Calculated properties

BeZnTe₂ (Pna2₁) | MACE-MPA-0 (machine-learned potential) | bulk modulus B 54 GPa